r2SCAN+rVV10 run on Sn4AgRh2 (R-3m), iron replacing rhodium, 1/8 substitution finished: average DOS within approximately ±0.4 eV of the Fermi level = 0.404 states/eV per atom, spin polarization near the Fermi level = -4.00 %, max. atomic spin moment ms = 2.477 μ_B
SCAN run on Zr2Sc2SeS5 (Pm) finished: average DOS within approximately ±0.4 eV of the Fermi level = 0.260 states/eV per atom
r2SCAN meta-GGA run on Co3Ir3WTa (Amm2) finished: length of lattice vector a = 4.281 Å, b = 5.394 Å, c = 9.176 Å
r2SCAN+SOC run on CuRh3 (11-20) (R-3m), film 6.7 angstroms in thickness finished: work function = 4.55 eV
SOGGA run on AgCrTi2 (P4/mmm) finished: formation enthalpy = -0.03 eV/atom
DFT (PBEsol) run on W4Mn (I4/m), (100) surface, 3.4 Å film finished: surface energy per unit area = 3.53 J/m2
HSEsol run on Mg2SrF6 (11-20) (P-31m), film 5.2 angstroms in thickness finished: calculated VBM–CBM gap = 8.34 eV
HSE06 hybrid DFT run on TiZnGa (P-6m2) (remark: doubtful: it includes the strain energy of another functional's geometry) finished: formation enthalpy = -0.35 eV/atom
DFT (PBEsol) run on CuY3O (Cmcm) finished: calculated VBM–CBM gap = 0.00 eV
HSE06 hybrid DFT run on IrCuK2H6 (11-20) (P-3m1), film 5.6 angstroms in thickness finished: film thickness (nucleus to nucleus) = 4.681 Å, shortest nearest-neighbor distance = 1.675 Å
r2SCAN+rVV10 run on 4H-Ag (P63/mmc), As substituting for Ag (site 2 of 2), 1 in 36 finished: average DOS within approximately ±0.4 eV of the Fermi level = 0.268 states/eV per atom
r2SCAN meta-GGA run on Sc3Se, (001) film, about 8 Å thick finished: average DOS within approximately ±0.2 eV of the Fermi level = 1.125 states/eV per atom
HSE12s run on Au2PtMg3 (110) (P4/mmm), film 4.5 angstroms in thickness (remark: doubtful) finished: average DOS within approximately ±0.2 eV of the Fermi level = 0.431 states/eV per atom
DFT-LDA run on ScBaP (P4/nmm), neutral scandium vacancy, 24 atoms per supercell finished: average DOS within approximately ±0.4 eV of the Fermi level = 1.066 states/eV per atom
r2SCAN+rVV10 run on Fe3RuSr4O12 (P4/mmm), neutral ruthenium antisite on the iron site (site 1 of 3), pure-element reservoirs, 40-atom supercell finished: ΔEf = 0.93 eV
HSE06 hybrid DFT run on Os4Sb4Te3S (P1) finished: OsSbTe–OsSbS mixing energy (P21/c endmembers as reference) = 46.21 meV per atom
HSE06 hybrid DFT run on InZnZr4C2 (11-20) (P-6m2), film 5.0 angstroms in thickness finished: work function = 3.24 eV
r2SCAN meta-GGA run on Ag2MgGeTe4 (100) (I-42m), film 15.8 angstroms in thickness finished: conduction band minimum below the vacuum level = 5.32 eV
DFT (PBEsol) run on GaY3La2Se4 (Cm) finished: average distance between La and its 6 nearest neighbours = 2.972 Å, average distance between Y and its 6 nearest neighbours = 2.912 Å
r2SCAN-L run on delta-Pd2Al3 (P-3m1) finished: average DOS within approximately ±0.4 eV of the Fermi level = 0.240 states/eV per atom
DFT (PBEsol) run on MoBaSbO6 (P312) finished: bulk modulus B0 = 85 GPa
HISS run on wolframite-type TaScO4, carbon replacing oxygen (next to 2 Sc and 1 Ta), 1/16 substitution (remark: doubtful) finished: calculated largest energy gap near the Fermi level = 3.180 eV
PET-MAD-S 1.6 (machine-learned potential) run on Ge3Se2S (Amm2) (remark: doubtful: it includes the strain energy of another functional's geometry) finished: GeS–GeSe mixing energy (Amm2 endmembers as reference) = 6.860 meV per atom
r2SCAN meta-GGA run on Ti3Pd5 (P4/mmm), Cd substituting for Pd (next to 2 Pd and 8 Ti), 1 in 20 finished: length of lattice vector a = 3.286 Å, c = 11.50 Å, average bond length at the dopant site (10 nearest neighbors) = 2.844 Å, relative variation of the volume per atom = 1.081 %